Simulation summary

With r2SCAN+rVV10, we obtain for monoclinic Zr2Nb2B3 (C2/m, #12) (at the lattice parameters of Zr2Nb2C3) a density of states within about 0.2 eV of the Fermi level of 0.493 states/eV per atom.
With GW (G0W0@r2SCAN), we obtain for orthorhombic YAuOS (Cmme, #67) ((001) in-plane biaxial strain of +2%) a theoretical band gap of 1.0 eV.
Calculations on trigonal CrW3C2N2 (P3m1, #156) with r²SCAN yield an elastic constant C33 of 849.2 GPa, an elastic constant C44 of 263.0 GPa, a Poisson's ratio (Hill average) of 0.221, a longitudinal speed of sound in a polycrystal of 7.258 km/s, a transverse speed of sound in a polycrystal of 4.344 km/s and an elastic Debye temperature of 669.7 K.
With PBEsol, we obtain for cubic Sc2Pd6B (Fm-3m, #225) a density of states within about 0.2 eV of the Fermi level of 0.707 states/eV per atom.